First-principles data

At the HISS level, the (10-11) surface of Au3Ag2Sn3 (P63/mcm) (11.2 Å film) shows a theoretical E_g of 0.0 eV.
At the r2SCAN level, the (11-20) surface of Ga4NP2Sb (P3m1) (7.6 Å thick film) shows an average nearest-neighbor distance ⟨d_NN⟩ of 2.198 angstrom, a slab thickness between the outermost nuclei of 7.260 angstrom and a shortest interatomic distance of 1.840 angstrom.
According to PBEsol, TlCuHfS3 (Cmcm) has a formation energy per atom of -1.0 eV atom⁻¹.
According to PBEsol, a neutral Cu-on-Au antisite defect (11-fold site) in AgAu4Cu2 (Pbam) (28-site supercell) has a DOS within ~0.4 eV of E_F of 0.318 states/eV per atom.
According to HSE06, neutral Ar at an interstitial site in Ba6HfO8 (Fm-3m) (30-site supercell) has a theoretical largest E_g near the Fermi energy of 3.805 eV and a theoretical energy of the lowest unoccupied state relative to the highest occupied state of 3.805 eV.
According to HSE06, the (1 1 0) surface of H6IrNaPb (F-43m) (5.2 Å thick film) has an electron affinity (EA) of 2.4 eV.
According to r2SCAN, the (0 0 1) surface of strontium monofluorophosphate (P21/c) (6.9 Å thick film) has an E_vac − E_VBM of 7.2 eV.
At the r2SCAN level, the (0 0 1) surface of tetragonal caesium perrhenate (I41/amd) (14.7 Å thick film) shows an average nearest-neighbor distance ⟨d_NN⟩ of 1.964 angstrom, a slab thickness between the outermost nuclei of 12.96 angstrom and a shortest interatomic distance of 1.738 angstrom.
At the r2SCAN level, Ti on the Cu site in tetra-auricupride (AuCu) (1/16 substitution) shows a DOS within ~0.4 eV of E_F of 0.326 states/eV per atom.
At the r2SCAN+rVV10 level, the (1 0 0) surface of ordered Mg0.5Cd0.5O (Pmmn) (9.4 Å thick film) shows an E_vac − E_VBM of 4.8 eV.
At the HSE06 level, Sn on the Pb site in Hf2O6PbSr (Amm2) (1/4 substitution) shows a lattice parameter a of 4.127 angstrom, a b-axis length of 8.219 angstrom, a cell parameter along the c axis of 8.250 angstrom, a ⟨d⟩ from the doped site to its 4 NNs of 2.286 angstrom and a lattice volume change on a per-atom basis of -0.123 %.
At the PBEsol level, Zn on the Ni site in Cr2NiS4 (I41/amd) (1/4 substitution) (remark: doubtful) shows a DOS within ~0.4 eV of E_F of 0.465 states/eV per atom, a spin polarisation near the Fermi level of 61.70 %, a net spin magnetization integrated over the cell of 18.17 μ_B and a highest spin moment of any atom of 2.437 μ_B.
According to r2SCAN, Cu on the Ag site in AgGaS3Zn (Cm) (1/6 substitution) has a lattice parameter a of 12.86 angstrom, a b-axis length of 3.799 angstrom, a cell parameter along the c axis of 5.604 angstrom, a ⟨d⟩ from the doped site to its 4 NNs of 2.340 angstrom and a lattice volume change on a per-atom basis of -1.530 %.
According to PBEsol+DMFT, Nb10FeCo (I4/mmm) has a largest long-lived d-shell local moment in the paramagnetic state of 0.578 μ_B, a largest instantaneous d-shell magnetic moment of 1.932 μ_B and a quasiparticle mass renormalization of 1.258.
At the LDA level, the (100) surface of Cd2Hg2ZnS5 (I-4m2) (4.0 Å film) shows a theoretical smallest valence-to-conduction band gap at the same k-point of 1.953 eV.
At the r2SCAN-L level, VB (P21/m) shows a DOS within ~0.4 eV of E_F of 0.331 states/eV per atom.